Relaxed structures from a DFT study of the Si adatom on Si-terminated C11b MoSi2(112)

They can include metastable forms and reference structures, such as a clean host or a free molecule. Learned potentials proposed many of the starting structures, and made any amorphous part.

A slab (Mo36Si91), relaxed in r2SCAN with the first 54 atoms held:
127
Lattice="-4.5174 13.584 0 -13.5521 0 0 0 0 24" pbc="T T F"
Si -10.17 2.264 6.5
Si -5.653 2.264 6.5
Si -1.136 2.264 6.5
Si -14.688 6.792 6.5
Si -10.17 6.792 6.5
Si -5.653 6.792 6.5
Si -14.688 11.32 6.5
Si -10.17 11.32 6.5
Si -5.653 11.32 6.5
Si -11.325 0 7.168
Si -6.807 0 7.168
Si -2.29 0 7.168
Si -11.325 4.528 7.168
Si -6.807 4.528 7.168
Si -2.29 4.528 7.168
Si -15.842 9.056 7.168
Si -11.325 9.056 7.168
Si -6.807 9.056 7.168
Mo -12.439 2.264 7.814
Mo -7.921 2.264 7.814
Mo -3.404 2.264 7.814
Mo -12.439 6.792 7.814
Mo -7.921 6.792 7.814
Mo -3.404 6.792 7.814
Mo -16.956 11.32 7.814
Mo -12.439 11.32 7.814
Mo -7.921 11.32 7.814
Si -9.036 0 8.459
Si -4.518 0 8.459
Si -0.001 0 8.459
Si -13.553 4.528 8.459
Si -9.036 4.528 8.459
Si -4.518 4.528 8.459
Si -13.553 9.056 8.459
Si -9.036 9.056 8.459
Si -4.518 9.056 8.459
Si -10.19 2.264 9.128
Si -5.672 2.264 9.128
Si -1.155 2.264 9.128
Si -14.707 6.792 9.128
Si -10.19 6.792 9.128
Si -5.672 6.792 9.128
Si -14.707 11.32 9.128
Si -10.19 11.32 9.128
Si -5.672 11.32 9.128
Mo -11.304 0 9.773
Mo -6.787 0 9.773
Mo -2.269 0 9.773
Mo -11.304 4.528 9.773
Mo -6.787 4.528 9.773
Mo -2.269 4.528 9.773
Mo -15.821 9.056 9.773
Mo -11.304 9.056 9.773
Mo -6.787 9.056 9.773
Si -12.435 2.266 10.408
Si -7.915 2.264 10.414
Si -3.399 2.255 10.413
Si -12.437 6.788 10.387
Si -7.92 6.788 10.41
Si -3.401 6.789 10.402
Si -16.951 11.32 10.411
Si -12.431 11.317 10.412
Si -7.916 11.313 10.414
Si -9.059 0.003 11.09
Si -13.573 4.518 11.084
Si -9.063 4.529 11.087
Si -4.543 4.526 11.09
Si -13.577 9.062 11.09
Si -9.059 9.054 11.095
Si -4.54 9.059 11.093
Si -9.055 13.582 11.089
Si -4.539 13.582 11.09
Mo -10.18 2.259 11.749
Mo -5.657 2.266 11.735
Mo -1.147 2.253 11.729
Mo -10.186 6.794 11.738
Mo -5.659 6.796 11.731
Mo -14.693 11.325 11.739
Mo -10.173 11.322 11.735
Mo -5.656 11.321 11.736
Mo -14.697 6.803 11.778
Si -11.326 0.007 12.311
Si -11.317 4.544 12.342
Si -6.815 4.519 12.321
Si -2.284 4.492 12.307
Si -11.324 9.045 12.323
Si -6.813 9.041 12.317
Si -15.839 9.05 12.327
Si -11.321 13.572 12.31
Si -6.807 13.568 12.315
Si -12.427 6.806 13.049
Si -3.426 6.823 13.122
Si -12.428 2.268 13.168
Si -7.897 2.292 13.184
Si -3.386 2.289 13.191
Si -7.905 6.812 13.194
Si -16.94 11.33 13.18
Si -7.902 11.334 13.191
Si -12.414 11.351 13.171
Mo -4.567 0.003 13.64
Mo -0.046 0.009 13.65
Mo -13.592 4.528 13.597
Mo -9.086 4.529 13.633
Mo -4.577 4.534 13.643
Mo -13.608 9.092 13.638
Mo -9.101 9.045 13.651
Mo -4.567 9.062 13.654
Mo -13.606 13.58 13.652
Si -10.143 2.219 14.317
Si -5.631 2.342 14.318
Si -1.105 2.351 14.324
Si -10.188 6.781 14.325
Si -5.641 6.862 14.309
Si -14.678 11.344 14.313
Si -10.131 11.413 14.316
Si -5.641 11.39 14.317
Si -14.545 6.849 14.484
Si -6.881 0.334 14.744
Si -2.379 0.345 14.747
Si -2.385 4.929 14.699
Si -11.382 4.196 14.829
Si -6.912 4.86 14.768
Si -15.92 9.265 14.777
Si -6.91 9.366 14.759
Si -11.407 9.472 14.756
Si -15.916 13.504 14.765
Si -12.397 6.258 15.555

A slab (Mo36Si91), relaxed in r2SCAN with the first 54 atoms held:
127
Lattice="-4.5174 13.584 0 -13.5521 0 0 0 0 24" pbc="T T F"
Si -10.17 2.264 6.5
Si -5.653 2.264 6.5
Si -1.136 2.264 6.5
Si -14.688 6.792 6.5
Si -10.17 6.792 6.5
Si -5.653 6.792 6.5
Si -14.688 11.32 6.5
Si -10.17 11.32 6.5
Si -5.653 11.32 6.5
Si -11.325 0 7.168
Si -6.807 0 7.168
Si -2.29 0 7.168
Si -11.325 4.528 7.168
Si -6.807 4.528 7.168
Si -2.29 4.528 7.168
Si -15.842 9.056 7.168
Si -11.325 9.056 7.168
Si -6.807 9.056 7.168
Mo -12.439 2.264 7.814
Mo -7.921 2.264 7.814
Mo -3.404 2.264 7.814
Mo -12.439 6.792 7.814
Mo -7.921 6.792 7.814
Mo -3.404 6.792 7.814
Mo -16.956 11.32 7.814
Mo -12.439 11.32 7.814
Mo -7.921 11.32 7.814
Si -9.036 0 8.459
Si -4.518 0 8.459
Si -0.001 0 8.459
Si -13.553 4.528 8.459
Si -9.036 4.528 8.459
Si -4.518 4.528 8.459
Si -13.553 9.056 8.459
Si -9.036 9.056 8.459
Si -4.518 9.056 8.459
Si -10.19 2.264 9.128
Si -5.672 2.264 9.128
Si -1.155 2.264 9.128
Si -14.707 6.792 9.128
Si -10.19 6.792 9.128
Si -5.672 6.792 9.128
Si -14.707 11.32 9.128
Si -10.19 11.32 9.128
Si -5.672 11.32 9.128
Mo -11.304 0 9.773
Mo -6.787 0 9.773
Mo -2.269 0 9.773
Mo -11.304 4.528 9.773
Mo -6.787 4.528 9.773
Mo -2.269 4.528 9.773
Mo -15.821 9.056 9.773
Mo -11.304 9.056 9.773
Mo -6.787 9.056 9.773
Si -12.434 2.268 10.409
Si -7.915 2.258 10.417
Si -3.402 2.263 10.409
Si -12.428 6.787 10.421
Si -7.918 6.789 10.42
Si -3.401 6.792 10.412
Si -16.951 11.322 10.413
Si -12.433 11.32 10.415
Si -7.916 11.315 10.413
Si -9.059 0.003 11.088
Si -0.024 0.003 11.089
Si -13.569 4.53 11.1
Si -9.074 4.514 11.062
Si -4.542 4.528 11.097
Si -13.575 9.055 11.091
Si -9.057 9.057 11.089
Si -4.542 9.056 11.094
Si -9.057 13.582 11.087
Mo -10.183 2.253 11.727
Mo -5.659 2.263 11.734
Mo -1.148 2.265 11.73
Mo -14.694 6.795 11.74
Mo -5.663 6.798 11.743
Mo -14.691 11.318 11.734
Mo -10.176 11.326 11.727
Mo -5.655 11.329 11.737
Mo -10.179 6.782 11.782
Si -11.326 0.01 12.308
Si -6.819 4.499 12.3
Si -2.293 4.53 12.31
Si -11.33 9.038 12.31
Si -6.808 9.046 12.32
Si -15.84 9.073 12.31
Si -11.329 13.568 12.311
Si -6.807 13.579 12.309
Si -11.321 4.531 12.393
Si -12.443 2.259 13.14
Si -7.917 2.284 13.188
Si -3.388 2.278 13.186
Si -12.43 6.782 13.216
Si -7.926 6.824 13.172
Si -3.382 6.791 13.18
Si -16.934 11.316 13.191
Si -12.422 11.342 13.189
Si -7.902 11.35 13.178
Mo -4.567 0.004 13.64
Mo -0.052 0.018 13.649
Mo -13.617 4.515 13.631
Mo -9.075 4.507 13.628
Mo -13.602 9.057 13.646
Mo -9.077 9.088 13.627
Mo -13.61 13.577 13.64
Mo -4.567 4.534 13.655
Mo -4.569 9.071 13.655
Si -10.175 2.227 14.292
Si -5.642 2.337 14.315
Si -1.123 2.296 14.313
Si -14.662 6.764 14.321
Si -5.622 6.881 14.322
Si -14.685 11.271 14.312
Si -10.154 11.399 14.304
Si -5.632 11.397 14.315
Si -10.163 6.926 14.391
Si -6.891 0.319 14.744
Si -6.922 4.938 14.712
Si -11.389 9.378 14.736
Si -15.909 13.342 14.748
Si -2.376 0.228 14.754
Si -2.341 4.544 14.755
Si -15.909 8.862 14.753
Si -6.906 9.403 14.761
Si -11.422 4.203 14.913
Si -9.864 5.432 16.13

A slab (Mo36Si91), relaxed in r2SCAN with the first 54 atoms held:
127
Lattice="-4.5174 13.584 0 -13.5521 0 0 0 0 24" pbc="T T F"
Si -10.17 2.264 6.5
Si -5.653 2.264 6.5
Si -1.136 2.264 6.5
Si -14.688 6.792 6.5
Si -10.17 6.792 6.5
Si -5.653 6.792 6.5
Si -14.688 11.32 6.5
Si -10.17 11.32 6.5
Si -5.653 11.32 6.5
Si -11.325 0 7.168
Si -6.807 0 7.168
Si -2.29 0 7.168
Si -11.325 4.528 7.168
Si -6.807 4.528 7.168
Si -2.29 4.528 7.168
Si -15.842 9.056 7.168
Si -11.325 9.056 7.168
Si -6.807 9.056 7.168
Mo -12.439 2.264 7.814
Mo -7.921 2.264 7.814
Mo -3.404 2.264 7.814
Mo -12.439 6.792 7.814
Mo -7.921 6.792 7.814
Mo -3.404 6.792 7.814
Mo -16.956 11.32 7.814
Mo -12.439 11.32 7.814
Mo -7.921 11.32 7.814
Si -9.036 0 8.459
Si -4.518 0 8.459
Si -0.001 0 8.459
Si -13.553 4.528 8.459
Si -9.036 4.528 8.459
Si -4.518 4.528 8.459
Si -13.553 9.056 8.459
Si -9.036 9.056 8.459
Si -4.518 9.056 8.459
Si -10.19 2.264 9.128
Si -5.672 2.264 9.128
Si -1.155 2.264 9.128
Si -14.707 6.792 9.128
Si -10.19 6.792 9.128
Si -5.672 6.792 9.128
Si -14.707 11.32 9.128
Si -10.19 11.32 9.128
Si -5.672 11.32 9.128
Mo -11.304 0 9.773
Mo -6.787 0 9.773
Mo -2.269 0 9.773
Mo -11.304 4.528 9.773
Mo -6.787 4.528 9.773
Mo -2.269 4.528 9.773
Mo -15.821 9.056 9.773
Mo -11.304 9.056 9.773
Mo -6.787 9.056 9.773
Si -12.437 2.26 10.387
Si -7.92 2.26 10.41
Si -3.402 2.261 10.402
Si -12.431 6.789 10.412
Si -7.916 6.785 10.414
Si -3.399 6.792 10.411
Si -16.952 11.322 10.408
Si -12.432 11.32 10.414
Si -7.916 11.311 10.413
Si -9.063 0.001 11.087
Si -13.577 4.534 11.09
Si -9.059 4.526 11.095
Si -4.541 4.531 11.093
Si -13.576 9.059 11.09
Si -9.055 9.054 11.089
Si -4.539 9.053 11.09
Si -9.06 13.582 11.09
Si -4.538 13.573 11.084
Mo -10.186 2.265 11.739
Mo -5.659 2.268 11.732
Mo -14.693 6.796 11.739
Mo -10.174 6.794 11.735
Mo -5.656 6.793 11.735
Mo -14.697 11.315 11.749
Mo -10.175 11.322 11.735
Mo -5.664 11.309 11.728
Mo -1.145 2.274 11.778
Si -11.317 0.015 12.342
Si -11.324 4.516 12.322
Si -6.814 4.513 12.317
Si -2.287 4.522 12.327
Si -11.32 9.044 12.31
Si -6.807 9.04 12.316
Si -15.843 9.063 12.311
Si -6.801 13.548 12.307
Si -11.332 13.574 12.321
Si -12.428 2.277 13.049
Si -3.426 2.295 13.123
Si -7.905 2.283 13.194
Si -12.415 6.822 13.171
Si -7.902 6.806 13.191
Si -3.388 6.802 13.18
Si -16.945 11.323 13.168
Si -12.415 11.347 13.184
Si -7.903 11.344 13.191
Mo -9.086 0 13.634
Mo -4.577 0.007 13.643
Mo -0.04 -0.001 13.597
Mo -13.609 4.564 13.638
Mo -9.084 9.059 13.64
Mo -4.563 9.065 13.65
Mo -9.101 4.516 13.651
Mo -4.567 4.534 13.654
Mo -13.606 9.052 13.652
Si -10.188 2.253 14.324
Si -5.641 2.333 14.309
Si -14.679 6.815 14.313
Si -10.13 6.884 14.316
Si -5.642 6.862 14.317
Si -14.661 11.274 14.317
Si -10.148 11.398 14.318
Si -5.624 11.406 14.323
Si -0.995 2.321 14.483
Si -2.384 0.398 14.699
Si -11.399 9.391 14.744
Si -6.896 9.399 14.748
Si -6.912 0.33 14.768
Si -2.367 4.734 14.776
Si -6.909 4.836 14.759
Si -11.408 4.945 14.755
Si -15.916 8.976 14.765
Si -15.9 13.251 14.829
Si -12.4 1.73 15.553

A slab (Mo56Si140), relaxed in r2SCAN with the first 84 atoms held:
196
Lattice="18.0694 4.528 0 -9.0347 13.584 0 0 0 24" pbc="T T F"
Si -1.136 2.264 6.5
Si 3.382 2.264 6.5
Si 7.899 2.264 6.5
Si -1.136 6.792 6.5
Si 3.382 6.792 6.5
Si 7.899 6.792 6.5
Si 12.417 6.792 6.5
Si -5.653 11.32 6.5
Si -1.136 11.32 6.5
Si 3.382 11.32 6.5
Si 7.899 11.32 6.5
Si 12.417 11.32 6.5
Si 3.382 15.848 6.5
Si 7.899 15.848 6.5
Si -2.29 4.528 7.168
Si 2.228 4.528 7.168
Si 6.745 4.528 7.168
Si 11.262 4.528 7.168
Si 15.78 4.528 7.168
Si -2.29 9.056 7.168
Si 2.228 9.056 7.168
Si 6.745 9.056 7.168
Si 11.262 9.056 7.168
Si -6.807 13.584 7.168
Si -2.29 13.584 7.168
Si 2.228 13.584 7.168
Si 6.745 13.584 7.168
Si 11.262 13.584 7.168
Mo 1.113 2.264 7.814
Mo 5.631 2.264 7.814
Mo -3.404 6.792 7.814
Mo 1.113 6.792 7.814
Mo 5.631 6.792 7.814
Mo 10.148 6.792 7.814
Mo 14.666 6.792 7.814
Mo -3.404 11.32 7.814
Mo 1.113 11.32 7.814
Mo 5.631 11.32 7.814
Mo 10.148 11.32 7.814
Mo 1.113 15.848 7.814
Mo 5.631 15.848 7.814
Mo 10.148 15.848 7.814
Si -0.001 0 8.459
Si -0.001 4.528 8.459
Si 4.517 4.528 8.459
Si 9.034 4.528 8.459
Si 13.551 4.528 8.459
Si -4.518 9.056 8.459
Si -0.001 9.056 8.459
Si 4.517 9.056 8.459
Si 9.034 9.056 8.459
Si 13.551 9.056 8.459
Si -4.518 13.584 8.459
Si -0.001 13.584 8.459
Si 4.517 13.584 8.459
Si 9.034 13.584 8.459
Si -1.155 2.264 9.128
Si 3.362 2.264 9.128
Si 7.88 2.264 9.128
Si -1.155 6.792 9.128
Si 3.362 6.792 9.128
Si 7.88 6.792 9.128
Si 12.397 6.792 9.128
Si -5.672 11.32 9.128
Si -1.155 11.32 9.128
Si 3.362 11.32 9.128
Si 7.88 11.32 9.128
Si 12.397 11.32 9.128
Si 3.362 15.848 9.128
Si 7.88 15.848 9.128
Mo -2.269 4.528 9.773
Mo 2.248 4.528 9.773
Mo 6.765 4.528 9.773
Mo 11.283 4.528 9.773
Mo 15.8 4.528 9.773
Mo -2.269 9.056 9.773
Mo 2.248 9.056 9.773
Mo 6.765 9.056 9.773
Mo 11.283 9.056 9.773
Mo -6.787 13.584 9.773
Mo -2.269 13.584 9.773
Mo 2.248 13.584 9.773
Mo 6.765 13.584 9.773
Mo 11.283 13.584 9.773
Si 1.118 2.26 10.416
Si 5.635 2.26 10.416
Si -3.4 6.788 10.416
Si 1.118 6.788 10.416
Si 5.635 6.788 10.416
Si 10.152 6.788 10.416
Si 14.67 6.788 10.416
Si -3.4 11.316 10.416
Si 1.118 11.316 10.416
Si 5.635 11.316 10.416
Si 10.152 11.316 10.416
Si 1.118 15.844 10.416
Si 5.635 15.844 10.416
Si 10.152 15.844 10.416
Si -0.024 4.527 11.091
Si 4.493 4.527 11.091
Si 9.01 4.527 11.091
Si 13.528 4.527 11.091
Si 18.045 4.527 11.091
Si -4.542 9.055 11.091
Si -0.025 9.055 11.091
Si 4.493 9.055 11.091
Si 9.01 9.055 11.091
Si 13.528 9.055 11.091
Si -4.542 13.583 11.091
Si -0.025 13.583 11.091
Si 4.493 13.583 11.091
Si 9.01 13.583 11.091
Mo -1.143 2.265 11.736
Mo 3.374 2.265 11.736
Mo 7.892 2.265 11.736
Mo -1.143 6.793 11.736
Mo 3.374 6.793 11.736
Mo 7.892 6.793 11.736
Mo 12.409 6.793 11.736
Mo -5.66 11.321 11.736
Mo -1.143 11.321 11.736
Mo 3.374 11.321 11.736
Mo 7.892 11.321 11.736
Mo 12.409 11.321 11.736
Mo 3.374 15.849 11.736
Mo 7.892 15.849 11.736
Si -2.294 4.516 12.315
Si 2.224 4.516 12.315
Si 6.741 4.516 12.315
Si 11.259 4.516 12.315
Si 15.776 4.516 12.315
Si -2.293 9.044 12.315
Si 2.224 9.044 12.315
Si 6.741 9.044 12.315
Si 11.259 9.044 12.315
Si -6.811 13.572 12.315
Si -2.294 13.572 12.315
Si 2.224 13.572 12.315
Si 6.741 13.572 12.315
Si 11.259 13.572 12.315
Si 1.126 2.285 13.193
Si 5.644 2.285 13.193
Si -3.391 6.813 13.193
Si 1.126 6.813 13.193
Si 5.644 6.813 13.193
Si 10.161 6.813 13.193
Si 14.678 6.813 13.193
Si -3.391 11.341 13.193
Si 1.126 11.341 13.193
Si 5.644 11.341 13.193
Si 10.161 11.341 13.193
Si 1.126 15.869 13.193
Si 5.644 15.869 13.193
Si 10.161 15.869 13.193
Mo -0.055 4.53 13.643
Mo 4.462 4.53 13.643
Mo 8.98 4.53 13.643
Mo 13.497 4.53 13.643
Mo 18.015 4.53 13.643
Mo -4.572 9.058 13.643
Mo -0.055 9.058 13.643
Mo 4.462 9.058 13.643
Mo 8.98 9.058 13.643
Mo 13.497 9.058 13.643
Mo -4.572 13.586 13.643
Mo -0.055 13.586 13.643
Mo 4.462 13.586 13.643
Mo 8.98 13.586 13.643
Si -1.122 2.332 14.316
Si 3.395 2.332 14.316
Si 7.913 2.332 14.316
Si -1.122 6.86 14.316
Si 3.395 6.86 14.316
Si 7.913 6.86 14.316
Si 12.43 6.86 14.316
Si -5.639 11.388 14.316
Si -1.122 11.388 14.316
Si 3.395 11.388 14.316
Si 7.913 11.388 14.316
Si 12.43 11.388 14.316
Si 3.395 15.916 14.316
Si 7.913 15.916 14.316
Si -2.375 4.836 14.751
Si 2.142 4.836 14.751
Si 6.66 4.836 14.751
Si 11.177 4.836 14.751
Si 15.695 4.836 14.751
Si -2.375 9.364 14.751
Si 2.142 9.364 14.751
Si 6.66 9.364 14.751
Si 11.177 9.364 14.751
Si -6.892 13.892 14.751
Si -2.375 13.892 14.751
Si 2.142 13.892 14.751
Si 6.66 13.892 14.751
Si 11.177 13.892 14.751

A slab (Mo56Si141), relaxed in r2SCAN with the first 84 atoms held:
197
Lattice="18.0694 4.528 0 -9.0347 13.584 0 0 0 24" pbc="T T F"
Si -1.136 2.264 6.5
Si 3.382 2.264 6.5
Si 7.899 2.264 6.5
Si -1.136 6.792 6.5
Si 3.382 6.792 6.5
Si 7.899 6.792 6.5
Si 12.417 6.792 6.5
Si -5.653 11.32 6.5
Si -1.136 11.32 6.5
Si 3.382 11.32 6.5
Si 7.899 11.32 6.5
Si 12.417 11.32 6.5
Si 3.382 15.848 6.5
Si 7.899 15.848 6.5
Si -2.29 4.528 7.168
Si 2.228 4.528 7.168
Si 6.745 4.528 7.168
Si 11.262 4.528 7.168
Si 15.78 4.528 7.168
Si -2.29 9.056 7.168
Si 2.228 9.056 7.168
Si 6.745 9.056 7.168
Si 11.262 9.056 7.168
Si -6.807 13.584 7.168
Si -2.29 13.584 7.168
Si 2.228 13.584 7.168
Si 6.745 13.584 7.168
Si 11.262 13.584 7.168
Mo 1.113 2.264 7.814
Mo 5.631 2.264 7.814
Mo -3.404 6.792 7.814
Mo 1.113 6.792 7.814
Mo 5.631 6.792 7.814
Mo 10.148 6.792 7.814
Mo 14.666 6.792 7.814
Mo -3.404 11.32 7.814
Mo 1.113 11.32 7.814
Mo 5.631 11.32 7.814
Mo 10.148 11.32 7.814
Mo 1.113 15.848 7.814
Mo 5.631 15.848 7.814
Mo 10.148 15.848 7.814
Si -0.001 0 8.459
Si -0.001 4.528 8.459
Si 4.517 4.528 8.459
Si 9.034 4.528 8.459
Si 13.551 4.528 8.459
Si -4.518 9.056 8.459
Si -0.001 9.056 8.459
Si 4.517 9.056 8.459
Si 9.034 9.056 8.459
Si 13.551 9.056 8.459
Si -4.518 13.584 8.459
Si -0.001 13.584 8.459
Si 4.517 13.584 8.459
Si 9.034 13.584 8.459
Si -1.155 2.264 9.128
Si 3.362 2.264 9.128
Si 7.88 2.264 9.128
Si -1.155 6.792 9.128
Si 3.362 6.792 9.128
Si 7.88 6.792 9.128
Si 12.397 6.792 9.128
Si -5.672 11.32 9.128
Si -1.155 11.32 9.128
Si 3.362 11.32 9.128
Si 7.88 11.32 9.128
Si 12.397 11.32 9.128
Si 3.362 15.848 9.128
Si 7.88 15.848 9.128
Mo -2.269 4.528 9.773
Mo 2.248 4.528 9.773
Mo 6.765 4.528 9.773
Mo 11.283 4.528 9.773
Mo 15.8 4.528 9.773
Mo -2.269 9.056 9.773
Mo 2.248 9.056 9.773
Mo 6.765 9.056 9.773
Mo 11.283 9.056 9.773
Mo -6.787 13.584 9.773
Mo -2.269 13.584 9.773
Mo 2.248 13.584 9.773
Mo 6.765 13.584 9.773
Mo 11.283 13.584 9.773
Si 1.115 2.26 10.387
Si 5.636 2.26 10.416
Si -3.397 6.792 10.415
Si 1.12 6.788 10.413
Si 5.635 6.787 10.416
Si 10.147 6.79 10.409
Si 14.669 6.789 10.404
Si -3.4 11.319 10.416
Si 1.118 11.317 10.415
Si 5.636 11.316 10.415
Si 10.152 11.319 10.412
Si 1.117 15.845 10.414
Si 5.635 15.839 10.415
Si 10.152 15.849 10.411
Si -0.022 4.533 11.088
Si 4.491 4.527 11.097
Si 9.008 4.527 11.092
Si 13.528 4.526 11.09
Si -4.542 9.056 11.094
Si -0.022 9.056 11.088
Si 4.494 9.057 11.09
Si 9.011 9.056 11.09
Si 13.529 9.059 11.092
Si -4.544 13.584 11.088
Si -0.027 13.584 11.093
Si 4.492 13.583 11.093
Si 9.013 13.582 11.09
Si 9.016 18.1 11.084
Mo 3.366 2.265 11.737
Mo 7.889 2.267 11.735
Mo -1.141 6.795 11.732
Mo 3.376 6.796 11.736
Mo 7.89 6.795 11.735
Mo 12.412 6.793 11.735
Mo -5.665 11.313 11.747
Mo -1.143 11.32 11.735
Mo 3.375 11.324 11.736
Mo 7.894 11.325 11.735
Mo 12.412 11.316 11.74
Mo 7.886 15.837 11.727
Mo 3.374 15.851 11.738
Mo -1.143 2.271 11.774
Si -2.284 4.517 12.328
Si 2.226 4.519 12.326
Si 6.735 4.515 12.318
Si 11.256 4.523 12.313
Si 15.787 4.49 12.307
Si -2.291 9.043 12.316
Si 2.227 9.048 12.315
Si 6.743 9.046 12.316
Si 11.262 9.056 12.315
Si -6.8 13.598 12.341
Si -2.297 13.573 12.324
Si 2.223 13.574 12.315
Si 6.742 13.572 12.316
Si 11.261 13.593 12.316
Si 1.126 2.277 13.048
Si 14.647 6.824 13.126
Si 5.644 2.281 13.194
Si -3.383 6.807 13.192
Si 1.133 6.823 13.183
Si 5.645 6.806 13.191
Si 10.16 6.802 13.191
Si -3.383 11.34 13.194
Si 1.127 11.342 13.192
Si 5.647 11.344 13.194
Si 10.163 11.319 13.184
Si 10.16 15.845 13.177
Si 1.123 15.864 13.192
Si 5.645 15.869 13.198
Mo 8.979 4.535 13.646
Mo 13.493 4.537 13.641
Mo 18.032 4.527 13.596
Mo -0.051 4.559 13.631
Mo -4.57 9.043 13.65
Mo -0.051 9.058 13.64
Mo 4.466 9.066 13.64
Mo 8.986 9.064 13.643
Mo -4.568 13.584 13.631
Mo -0.057 13.585 13.649
Mo 4.46 13.589 13.646
Mo 8.986 13.593 13.644
Mo 4.449 4.518 13.655
Mo 13.501 9.052 13.65
Si 3.362 2.25 14.322
Si 7.907 2.332 14.314
Si 12.409 6.819 14.307
Si -1.119 6.864 14.31
Si 3.417 6.885 14.316
Si 7.901 6.859 14.315
Si -5.623 11.257 14.316
Si 12.418 11.295 14.318
Si -1.127 11.387 14.317
Si 3.395 11.387 14.315
Si 7.91 11.391 14.316
Si 3.387 15.907 14.316
Si 7.926 15.933 14.322
Si -0.986 2.328 14.482
Si 15.695 4.943 14.697
Si 6.661 13.914 14.75
Si 11.184 4.697 14.763
Si -2.361 4.848 14.767
Si 6.645 4.817 14.761
Si 2.139 4.936 14.761
Si 11.19 9.066 14.777
Si -2.363 9.353 14.756
Si 2.143 9.361 14.753
Si 6.662 9.358 14.757
Si -6.859 13.232 14.819
Si 11.184 13.391 14.765
Si 2.143 13.849 14.756
Si -2.394 13.905 14.772
Si 1.159 1.717 15.547
